DFT results

tetragonal SrSnO3 | r²SCANh, of the electrons alone, at long wavelengths | Δn: 0.017 | refractive index: 1.941
Sr3Al2As4 (space group C2/c) | r²SCANh | ε(0): 15
NaMg9Al3 (space group C2/m) | r²SCAN | mass density: 1.86 g/cm3 | energy relative to competing phases: 43 meV/atom | cohesive energy (E_coh): 2.07 eV atom⁻¹ | total density of states (TDOS) at EF: 0.36 per eV per atom
(001)-oriented AcHf2N3 surface (space group Immm) | r²SCAN | E_surf: 1.2 J m-2
(010)-oriented Mn3Cu5 surface (space group Cmmm) | r²SCAN | E_surf: 1.6 J m-2
Mn5Fe5Si6 (space group Amm2), (010) surface | r²SCAN | work function: 4.9 eV
Zr8O3N2 (space group R-3m) | r²SCAN | ρph(300 K) along the best-conducting direction (r2SCAN): 88.55 uOhm cm | r2SCAN electrical resistivity anisotropy ratio (max/min): 1.60 | phonon-limited electrical resistivity at 77 K from the Ziman formula: 16.46 uOhm cm | r2SCAN phonon-limited TCR at 300 K: 0.386 % per K | Drude momentum relaxation time at T = 300 K calculated with r²SCAN: 7.8 fs | ħω_p (r²SCAN): 2.31 eV
4H-ZnS (space group P63mc) | r²SCAN with independent particles and HSE06's gap, at long wavelengths | static birefringence Δn (IPA): 0.009 | n(0) (IPA): 2.28; vs experiment: ZnS (phase not stated): refractive index 2.356 (Ag-activated); ZnS (wurtzite, P63mc): size of the birefringence 0.02
ScZrTcRu (space group F-43m) | r²SCAN | compression modulus: 165 GPa
LaMoO3 (space group Pnma), temperature: 300 | Boltzmann equation in r²SCAN+U (remark: without scattering by spins) | isotropically averaged lattice contribution to the thermal conductivity at 300 K (DFT+U, r2SCAN functional): 5.20 W/m·K | lowest directional κL at 300 K (r2SCAN+U, phonon BTE): 4.98 W/m·K | lattice thermal conductivity anisotropy κ_max/κ_min at 300 K (r2SCAN+U, BTE): 1.09
Ba2MgTiO5 (space group Ima2) | r²SCAN+U, of the electrons alone, at long wavelengths | Δn: 0.069 | refractive index: 2.019
pyrochlore Pt2In2O7 | Boltzmann equation in r²SCAN | off-diagonal fraction κOD/κL at 300 K (BTE, r2SCAN): 2.63 % | κL anisotropy (max/min) at 300 K from the r²SCAN phonon BTE: 1.00 | r2SCAN BTE phonon thermal conductivity κph in the direction of poorest heat conduction at 300 K: 15.87 W/m·K | mode-averaged phonon linewidth normalized by frequency at 300 K with the r2SCAN meta-GGA: 1.2 % | avg. lattice thermal conductivity (LTC) at 300 K with the r2SCAN meta-GGA: 15.87 W/m·K
Tb4PtZn3 (space group P4/mmm) | r²SCAN, harmonic | highest q = 0 phonon frequency from the analytic part of the r2SCAN dynamical matrix: 140 cm⁻¹ | r2SCAN most negative phonon frequency (0 if no imaginary modes): -13 cm⁻¹ | minimum optical phonon frequency at q = 0 (r2SCAN, imaginary given as negative): 47 cm⁻¹ | phonon cutoff frequency from r2SCAN: 150 cm⁻¹ | lowest r2SCAN phonon frequency at zone-boundary points q = G/2 (negative if imaginary): -13 cm⁻¹
double perovskite Sr2CoTeO6 | Boltzmann equation in r²SCAN+U | coherence fraction κC/κL at 300 K (r2SCAN+U, BTE): 14.39 % | average phonon linewidth-to-frequency ratio at 300 K from the Boltzmann transport equation with r2SCAN+U: 2.91 %
Mn3CoSi4 (space group R3) | r²SCAN | shear modulus: 106 GPa | E: 268 GPa
NiPdSn4 (space group P4/mmm) | r²SCAN | compression modulus: 92 GPa
Ba2RhZn (space group P63/mmc) | vdW-DF3-opt2 | calculated band gap Eg: 0.0 eV
ZnTiN2 (space group P3m1) | r²SCAN | volume: 11 Å³/atom
YSc2 (space group R-3m) | r²SCAN | mass density: 3.59 g/cm3 | energy relative to competing phases: 59 meV/atom | cohesive energy (E_coh): 4.00 eV atom⁻¹ | total density of states (TDOS) at EF: 0.81 per eV per atom
CuIn3P2S2 (space group P-4m2) | r²SCAN+rVV10 | shear modulus: 29 GPa | E: 77 GPa
Mg4ZnO5 (space group I4/m) | r²SCAN | calculated smallest valence-to-conduction band separation at the same k-point: 4.79 eV
Hf5TaC4 (space group C2/m) | linear response in r²SCAN | electron-phonon interaction constant λ: 0.61
Dy3GaTe2 (space group C2/m) | r²SCAN | shear modulus: 36 GPa | E: 90 GPa
MgHgSe2 (space group I-42d), temperature: 300, mass of: Hg, mass: 112.4 | Boltzmann equation in r²SCAN, with Hg's mass set to 112.4 | orientation-averaged phonon thermal conductivity at 300 K from the Boltzmann transport equation using r²SCAN and a modified mass for one element: 1.03 W/m·K | largest principal value of the r2SCAN BTE lattice thermal conductivity tensor at 300 K with the mass of one element artificially altered: 1.12 W/m·K | minimum over directions of the lattice thermal conductivity κl at 300 K from r2SCAN Boltzmann transport with mass substitution on one element: 0.98 W/m·K | lattice thermal conductivity anisotropy κ_max/κ_min at 300 K with one element's mass changed (BTE, r2SCAN): 1.14 | isotopically pure average lattice thermal conductivity at 300 K (r2SCAN, BTE, one element's mass changed): 1.04 W/m·K | mean relative phonon linewidth at 300 K (BTE, r2SCAN, one element's mass changed): 4.52 %